DFT results

formula, space group, theory, energy of mixing from GaAl3PAs3 and GaIn3PAs3 in the Pmm2 structure [meV/atom]
Al1 As3 Ga1 In2 P1, "Pmm2, orthorhombic", HSE06 hybrid DFT, 9.950